First-principles data

[r2SCAN+rVV10, harmonic] OSe3Te (space group P1): r2SCAN minimum phonon frequency ω_min over cell-doubling modes (< 0 if imaginary) = 3 cm-1, highest zone-centre mode frequency from r²SCAN, neglecting LO–TO splitting = 641 cm-1, r2SCAN frequency of the lowest optical mode at Γ (negative values denote imaginary frequencies) = 39 cm-1, average phonon frequency (r2SCAN) = 183 cm-1, zero-point energy (ZPE) calculated with r2SCAN = 34.1 meV atom⁻¹, r2SCAN first phonon gap ω_top/ω_bottom (no gap = 1) = 1.03
[r2SCAN+rVV10, harmonic] VBO4 (space group I-4): r2SCAN minimum phonon frequency ω_min over cell-doubling modes (< 0 if imaginary) = 18 cm-1, highest zone-centre mode frequency from r²SCAN, neglecting LO–TO splitting = 1050 cm-1, r2SCAN frequency of the lowest optical mode at Γ (negative values denote imaginary frequencies) = 137 cm-1, average phonon frequency (r2SCAN) = 532 cm-1, zero-point energy (ZPE) calculated with r2SCAN = 99.0 meV atom⁻¹, r2SCAN first phonon gap ω_top/ω_bottom (no gap = 1) = 1.42